Computed values

1. Ag2CdGeSe2Te2 (space group Fmm2, orthorhombic): r²SCAN G_VRH 13.89 GPa, VRH-averaged elastic modulus E 37.94 GPa, isotropic Poisson ratio (VRH) 0.366, longitudinal sound velocity v_l (polycrystalline) 3.374 km/s, transverse elastic wave velocity in the polycrystal 1.551 km/s, Debye temperature Θ_D from the average sound velocity 168.8 K
2. CdO (space group I4/mcm), Cl substituting for O, 1 in 16: TM (remark: doubtful: it includes the strain energy of another functional's geometry) substitution energy 0.95 eV
3. LaMn2GeSi (space group I4mm, tetragonal), (100) face, film thickness 6.0 Å: PBEsol average nearest-neighbour interatomic distance 2.469 Å, film thickness (nucleus to nucleus) 4.091 Å, shortest interatomic contact 2.265 Å
4. Pd2Ni (space group C2/m, monoclinic), Co dopant on a Pd site (Co_Pd) (12-fold site), 1-in-24 replacement: r²SCAN D(E) averaged from about 0.4 eV below to about 0.4 eV above E_F 0.830 states/eV per atom, spin polarization P close to the Fermi level -59.79 %, cell spin magnetic moment 21.18 μ_B, highest spin moment of any atom 2.335 μ_B
5. YNbSi (space group I4/mmm), (100) surface, 5.9 Å film: PBEsol+DMFT largest lasting magnetic moment of any d shell in the paramagnetic regime 0.305 μ_B, maximum equal-time d-shell moment 1.801 μ_B, quasiparticle mass enhancement 1/Z 1.087
6. WMoS2Te2 (space group Pm, monoclinic), neutral W-on-Mo antisite defect (W_Mo) (site 1 of 2), supercell of 24 atoms: GW (G0W0 from r²SCAN) theoretical max. energy gap near E_F 1.022 eV, theoretical energy gap between occupied and unoccupied states 1.022 eV
7. Y6GaBi2 (space group P-62m, hexagonal), neutral Ga self-interstitial (Ga_i), pure-element reservoirs, 27-atom supercell: LDA (remark: doubtful: it includes the strain energy of another functional's geometry) E_f -1.07 eV
8. Nb13Rh3 (space group Amm2, orthorhombic), Ag dopant on a Rh site (Ag_Rh) (next to 12 Nb and 2 Rh), 1-in-6 replacement: HSE06 D(E) averaged from about 0.4 eV below to about 0.4 eV above E_F 0.655 states/eV per atom